DFT results

Ag2SiS3 (Cc), Cd replacing Ag (CdAg) (site 1 of 2), 1 in 12 by DFT (PBEsol) => cell length a 6.559 Å, length of lattice vector b 11.92 Å, cell length c 6.639 Å, average distance from the dopant site to its 4 nearest neighbors 2.535 Å, per-atom volume change ΔV/V_0 1.254 %
Nb3Rh (Pm-3n), W replacing Nb (WNb), 16.7% W by optB88-vdW => DOS within ~0.4 eV of E_F 1.008 states/eV per atom
BaCaZn (I4mm) by optB86b-vdW => calculated energy band gap 0.00 eV
NbMo3S7Se (Cm), neutral Mo vacancy (next to 5 S and 1 Se), 24-atom cell by r2SCAN+D3(BJ) (remark: doubtful: the cell, or its vacuum, may be too small for this result) => average nearest-neighbor outward relaxation at the defect site 0.070 Å, largest atomic shift in the host crystal 0.545 Å
LiTl2TiCl6 (P-3m1) by DFT (PBEsol) => bulk modulus 13 GPa
Cr4SnS8 (F-43m), (001) surface, 10.0 Å film by HSE12s => conduction band minimum below the vacuum level 5.37 eV
SrCa2Te3 (001) (Immm), 13.6 Å film by HSE12+SOC => calculated minimum direct band gap 2.401 eV
NbNi8 (I4/mmm) by optB86b-vdW+SOC => DOS within ~0.2 eV of E_F 1.282 states/eV per atom, maximum local spin moment 0.124 μB, largest magnitude of the atomic orbital moment μ_L 0.009 μB
Mn2RuAl5 (Imm2) by r2SCAN meta-GGA (remark: doubtful: it includes the strain energy of another functional's geometry) => E_form -0.37 eV/atom
ordered GeS0.5Se0.25Te0.25 (11-20) (R3m), 9.8 Å film by HSE06 hybrid DFT => calculated minimum direct band gap 1.508 eV
ordered In0.8Ga0.2 (P-1) by DFT (PBEsol) => DOS within ~0.4 eV of E_F 0.423 states/eV per atom
ordered Ba0.5Sr0.5Au2 (11-20) (P6/mmm), 7.1 Å film by DFT (PBEsol) => DOS within ~0.2 eV of E_F 0.314 states/eV per atom